{"compound": "PbZrO2Se", "space_group": "P4/mmm", "system": "at 12 GPa", "method": "PBE0", "calculated band gap [eV]": 1.97}